DFT-r2SCAN run on trigonal GeSb4Te7, W_Sb defect (site 2 of 2), sublattice concentration 1/16 (remark: doubtful: it includes the strain energy of another functional's geometry) finished: substitution energy = 1.39 eV
DFT-HSE06 run on Sc2CrH6 [Fm-3m], vanadium substitutional on Cr, sublattice concentration 1/4 (remark: doubtful: it includes the strain energy of another functional's geometry) finished: substitution energy = 0.02 eV
DFT (LDA) run on B2 IrAl, Zr_Ir defect, sublattice concentration 1/16 (remark: doubtful: it includes the strain energy of another functional's geometry) finished: substitution energy = 2.90 eV
GAM run on CdInSbS [R3m], Cu substituting for Cd, 1 in 7 (remark: doubtful) finished: substitution energy = 1.18 eV
vdW-DF-cx run on NbSnS3Se [P3m1], As_S defect (site 6 of 6), sublattice concentration 1/18 (remark: doubtful: it includes the strain energy of another functional's geometry) finished: substitution energy = 1.53 eV
DFT-HSE06 run on Zr4AuIn3 [P4/mmm], Ta substituting for Zr (next to 8 In and 4 Zr), 1 in 16 (remark: doubtful) finished: substitution energy = 1.33 eV
PET-OMat-S (machine-learned potential) run on Pb3CdSSe3 [P1], Cu_Cd defect, sublattice concentration 1/4 finished: substitution energy = 1.16 eV
DFT-PBEsol run on Al6C3N2 [R-3m], P_C defect (4-fold site), sublattice concentration 1/12 (remark: doubtful: it includes the strain energy of another functional's geometry) finished: substitution energy = 1.09 eV
DFT-HSE06 run on PbCdSn2Se4 [P-1], In_Pb defect, sublattice concentration 1/4 finished: substitution energy = 0.47 eV
r2SCAN+SOC run on La2Ag3CuAl4 [C222], Sr_La defect, sublattice concentration 1/6 (remark: doubtful: it includes the strain energy of another functional's geometry) finished: substitution energy = 0.68 eV
PET-MAD-S 1.6 (machine-learned potential) run on In2Al2P3Sb [R3m], Te_Sb defect, sublattice concentration 1/4 finished: substitution energy = -0.46 eV
r2SCAN+SOC run on Hf2Ti6C5 [Cm], Mo_Hf defect (4-fold site), sublattice concentration 1/4 (remark: doubtful: it includes the strain energy of another functional's geometry) finished: substitution energy = 0.72 eV
DFT-HSE06 run on MgCdHg3Te5 [Cm], P substituting for Te (next to 3 Cd and 1 Hg), 1 in 15 finished: substitution energy = 1.85 eV
DFT-HSE06 run on Ba2In2O5 [C2/m], Ga_In defect, sublattice concentration 1/8 finished: substitution energy = -0.85 eV
rev-vdW-DF2 run on stibnite Sb2S3 [Pnma], In_Sb defect (5-fold site), sublattice concentration 1/16 (remark: doubtful: it includes the strain energy of another functional's geometry) finished: substitution energy = -0.16 eV
DFT-PBEsol run on Ti2Ta2C3 [P-1], Sc_Ta defect, sublattice concentration 1/8 finished: substitution energy = 0.16 eV
BEEF-vdW run on Mg4Zn4S5Te3 [P3m1], Br_Te defect (site 3 of 3), sublattice concentration 1/9 (remark: doubtful: it includes the strain energy of another functional's geometry) finished: substitution energy = -0.20 eV
DFT-PBEsol run on CoNiSi [Pnma], Mg_Si defect, sublattice concentration 1/8 finished: substitution energy = 2.23 eV
DFT-r2SCAN run on Ca3SiO [Imma], Bi substituting for Si, 1 in 8 (remark: doubtful) finished: substitution energy = -0.79 eV
MACE-MPA-0 (machine-learned potential) run on Ba4Sn3O10 [I4/mmm], Ta_Sn defect (site 2 of 2), sublattice concentration 1/6 finished: substitution energy = -4.83 eV
DFT (LDA) run on CaMo6S8 [R-3], P_S defect (next to 1 Ca and 3 Mo), sublattice concentration 1/16 (remark: doubtful: it includes the strain energy of another functional's geometry) finished: substitution energy = 2.16 eV
DFT (LDA) run on In4Al2N3P3 [Cm], S_P defect (next to 2 Al and 2 In), sublattice concentration 1/9 (remark: doubtful: it includes the strain energy of another functional's geometry) finished: substitution energy = -1.49 eV
DFT-PBEsol run on Hf4ZnGeC2 [P-6m2], Sc_Hf defect (site 2 of 2), sublattice concentration 1/16 finished: substitution energy = 0.31 eV
DFT-HSE06 run on Y3Sc2In2N7 [R3m], La substituting for Y (site 1 of 3), 1 in 9 (remark: doubtful: it includes the strain energy of another functional's geometry) finished: substitution energy = 1.57 eV